Formula; Space group; Functional; Remark; Heat of formation [eV per atom]
PtZnIn; F-43m; DFT-r2SCAN; -; -0.48
ordered CGe₀.₅Si₃.₅; Imm2; DFT-r2SCAN; -; 0.29
PbSnZn2Te4; I-4; DFT-PBEsol; -; -0.17
ordered Hg₀.₂₅Zn₀.₇₅Se₀.₂₅Te₀.₇₅; R3m; DFT (LDA); doubtful: it includes the strain energy of another functional's geometry; -0.34